A Ga atom (bonded to 4 O; 3.44 Å from the defect) at an O vacancy holding one H (charge -1; as H on metal; the missing O was bonded to 2 In and 1 Ga; nearest metals In at 1.4 Å, In at 1.9 Å, Ga at 2.2 Å, In at 3.4 Å and In at 3.4 Å) in amorphous InGaO_x (In/Ga = 2/1) was studied in HSE06 on r2SCAN geometries (remark: such values missed their lab check; a learned potential made the glass; metals trap two of the electrons, and in HSE06 such forms are almost never as stable as charge +1), where its C_Q (e²qQ/h) of ⁷¹Ga equals -14.6 MHz.
Within r2SCAN+rVV10, normal Si-Si bond near the interface between Si(001) and Si4O5N2 (0.1 Å into the amorphous Si4O5N2 from interface 2, total charge 0, reaction: Si-Si + HF → Si-F + H-Si) (remark: one path at one site in one model; the reactants have a lower arrangement; not checked against measurements) is found to have a ΔE‡ (forward) of 1.41 eV and a reaction energy ΔE_r (E_FS − E_IS) of 0.38 eV.
an isolated pair of neutral Kr and W atoms (lowest electronic state found, head-on collision, by centre-of-mass energy) was studied in scalar-relativistic Hartree-Fock (remark: not checked against measurements), where its r_min at 300 eV equals 0.937 Å, its r_min at 1000 eV equals 0.686 Å and its r_min at 3000 eV equals 0.507 Å.
gaseous GeF3Br (name: bromotrifluorogermane) was studied in ωB97X-D3(BJ), where its charge on the Ge atom from Hirshfeld population analysis (HPA) equals 0.63 e, its net charge on each F atom from Hirshfeld population analysis equals -0.20 e and its charge on the Br atom from Hirshfeld population analysis (HPA) equals -0.02 e.
The reaction Si-O + CH3OH → Si-OCH3 + H-O of one molecule with one Si-O bond in organosilicate glass (SiCOH) with two methyl groups to three Si (modelled as Si27C18O45H54) (at one 1.62 Å bond picked as typical, with the attacked Si bonded to 3 O and 1 C, and the leaving O to 2 Si at an angle of 150° to the bond) was studied in r2SCAN+rVV10 (remark: this method missed its lab check on reaction energies; the glass is a bond-switching model), where its ΔE_rxn (vs. free molecule + empty glass, negative = favourable) equals 0.16 eV.
Within LDA, the AbA BcB AbA BcB polytype of 4-layer MoS2 (stacking listed bottom to top, anions in uppercase, under an out-of-plane electric field D/ε0, positive pointing up, fixed atomic positions, step = top minus bottom vacuum potential, excluding the drop of the applied field itself) (remark: not checked against measurements) is found to have an electrostatic potential step Δφ at 2 V/nm of 4082.7 mV.
A surface Hf atom (bonded to 6 O; 0.9 Å below the adsorbate-free surface's top heavy atom) beside reacted SiMe3Cl (split into C3H9Si (on O) and Cl (on Hf)) on HfO2(001) (monoclinic, clean surface) (0.95 nm⁻² coverage) was studied in r2SCAN+rVV10 (remark: the surface is metastable, as it has a lower form; other products may be lower), where its shortest Hf-O bond distance equals 2.04 Å and its maximum Hf–O bond length equals 2.26 Å.
gaseous HfBr(NMe2)3⁻ (doublet, anion of: bromotris(dimethylamido)hafnium) was studied in ωB97X-D3(BJ) (remark: the ion is at best metastable), where its widest angle at hafnium between two Hf–N bonds equals 131 °.
CaGa4 [I4/mmm, No. 139] (cell and coordinates from the r²SCAN meta-GGA) was studied in PBEsol + Boltzmann transport with a constant mean free path (remark: the same calculation in r2SCAN missed its lab check; so anisotropic that a polycrystal's value can lie far from the mean), where its 295 K ordinary Hall coeff. (low field, B along a, − for electrons, + for holes) equals -0.539 ×10⁻¹⁰ m³/C, its low-field ordinary Hall coefficient R_H at 295 K for B ∥ c equals 6.71 ×10⁻¹⁰ m³/C and its ordinary Hall coefficient R_0 in the weak-field limit at 295 K, averaged over directions (negative for electron-like carriers) equals 1.88 ×10⁻¹⁰ m³/C.
Within ωB97M-V/SMD//B3LYP-D4, the second transition state in the aqueous oxidation of the Si-H bond of Si(OH)-H on an edge of a ten-atom cage cut from silicon and capped with H, as on a (100) face (a cluster model of silicon) by HO2⁻ (3 further explicit waters, etchant at 1 mol/L, multistep oxidation; at this point: H-O forms, Si-H breaks, O-O breaks and H transfer) (remark: probably too high, as this functional overestimates saddles with a long O-O bond) is found to have a Si-H WBO (bond to leaving group) of 0.53, an intrinsic atomic orbital (IAO) charge on the Si center of 0.93 e and an intrinsic atomic orbital (IAO) charge of the departing hydrogen of -0.16 e.
A Zn atom (bonded to 4 O at 1.92 to 2.01 Å) in amorphous InGaZnO4 with a low mass density of 5.24 g cm⁻³ (melt-quench model no. 3, without defects) was studied in r2SCAN (remark: such values missed their lab check; a learned potential made the glass), where its ⁶⁷Zn quadrupolar coupling constant C_Q equals 38.2 MHz and its EFG asymmetry parameter η equals 0.42.
Within LDA on r2SCAN geometries, 1/3[-12-10](10-10) slip in hafnium metal [P63/mmc, No. 194] (2% biaxial tensile strain in the plane) (remark: not checked against measurements) is found to have an unstable stacking-fault energy, also relaxed sideways of 413 mJ/m².
The reaction Ru(chd)(CO)3 → RuC9H8O3(NH2)* (in which the surface's Si-N bond parts, with what it took from the surface in brackets; Ru(chd)(CO)3 = tricarbonyl(1,3-cyclohexadiene)ruthenium) at a full inhibitor layer of acetylacetone (enol) (bound by Hacac + NH2* → C5H7O2* + NH3; 3.4 per nm²), less one molecule per cell, on amorphous Si3N4 film surface with NH2 and NH site densities of 4.3 and 4.3 nm⁻², respectively (lateral cell area: 1.16 nm²) was studied in r2SCAN+rVV10 (remark: not checked against measurements; a lower path may exist; its edge-sharing tetrahedra may be unusually reactive; one patch of a glass that a learned potential made; the slab has a lower form), where its E_TS − E(separated reactants) equals 0.98 eV, its ΔE‡ (from the adsorbed state) equals 1.77 eV and its ΔE‡ shift of the TS level by the inhibitor (inhibited − uninhibited, best site on each) equals 0.05 eV.
a regular O atom near the interface of amorphous Al2O3 on amorphous In3GaZn2O8 (5.2 Å into the amorphous Al2O3 from interface 1, total charge +1, reaction: O-H → H on another O, sought towards the channel's middle) was studied in HSE06 + transition-state theory with a kT/h prefactor (remark: one path at one site in one model; not checked against measurements), where its base-10 logarithm of the zero-point-corrected forward rate in s⁻¹ at 125 °C equals 8.3, its base-10 logarithm of the zero-point-corrected forward rate in s⁻¹ at 400 °C equals 10.4, its log10 k_r (s⁻¹, ZPE-corrected, T = 125 °C) equals 5.7 and its log10 k_r (s⁻¹, ZPE-corrected, T = 400 °C) equals 8.9.
Within rev-vdW-DF2 on r2SCAN+rVV10 geometries, one CO molecule in a-SiCN:H with 39 at.% H (modeled as Si36N22C28H54) (at the migration bottleneck of one glass model, centred 2.1 Å from the nearest atom before gas insertion, tightest contact 2.32 Å from guest O to host H) (remark: not checked against measurements; the glass is a bond-switching model; for the intact gas, which may also react with the glass) is found to have a percolation barrier for permeation through the glass, measured from the free gas of 0.11 eV and a migration energy E_m (deepest site to the peak of the lowest-barrier path across the glass) of 0.40 eV.
The reaction ethanedithiol → C2H5S2* + H* (by S-H scission; ethanedithiol = 1,2-ethanedithiol) on clean tungsten (110) surface (lateral cell area: 1.13 nm²) was studied in rev-vdW-DF2//r2SCAN+rVV10 (remark: r2SCAN+rVV10 missed its lab check on barriers), where its ΔE‡ (from the adsorbed state) equals 0.28 eV and its E_TS − E(separated reactants) equals -2.45 eV.